Simulation summary

compound; symmetry; functional; result
Bi(IO₃)₂Br; C2, No. 5; r2SCAN; "DOS effective mass of electrons mde 1.82 m₀; minimum directional electron effective mass 0.55 m₀; heaviest principal electron mass 1.73 m₀; vertical energy gap from the conduction band edge to the next band up 0.83 eV; density of states effective mass of holes mdh 1.58 m₀; lowest hole effective mass in any crystal direction 1.41 m₀"
Pd(100)|NiO|NiO|NiO at −1% strain; -; r²SCAN; "work function Φ 3.93 eV; ΔE_ord 127 meV; film force per unit width -22.5 N/m; work of separation 1.50 J/m^2"
PbCdTeO₆; P-31c, No. 163; HSE06; theoretical Eg (direct) 2.31 eV
SiO₂ with the FER framework at 290 K and a pressure of 2 bar; -; PBE-D3(BJ); relative energy (quartz form = 0) 10.3 kJ/mol per T
orthorhombic MoRuP; -; r2SCAN; average volume per atom 13 Å³/atom
LiY₂CI₂; P-3m1, No. 164; r2SCAN; average volume per atom 24 Å³/atom
Ba₂HfZrO₆; Fm-3m, No. 225; HSE06; theoretical energy band gap 4.9 eV
BaAg₂Si₂(103) surface; I4/mmm, No. 139; PBE; workfunction 3.5 eV